DFT results

We ran TM on SrCaRh2O2 (space group Pmmm) (2:2 superlattice) (remark: doubtful: it includes the strain energy of another functional's geometry) and found that its heat of formation is -1.2 eV/atom.
We ran r2SCAN meta-GGA on NbIn (space group R-3m) and found that its heat of formation is 0.2 eV/atom.
When Ru2Ni4Al2C (space group P4/mmm) is calculated with DFT-LDA, the electronic DOS in a window of about ±0.4 eV centered on the Fermi energy is 0.783 states/eV per atom.
When Pd2Pt2CoNi (space group P2_1/m) (2:2 superlattice) is calculated with HSE06 hybrid DFT, the electronic DOS in a window of about ±0.4 eV centered on the Fermi energy is 0.342 states/eV per atom, the spin polarization ratio near the Fermi energy is -21.60 % and the highest spin moment of any atom is 2.414 Bohr magnetons.